Calculations on CaMgAgSn2 (I-4m2) with DFT-r2SCAN yield a real part of the relative permittivity at 633 nm of 3.6 and an imaginary relative permittivity (2nk) at 633 nm of 18.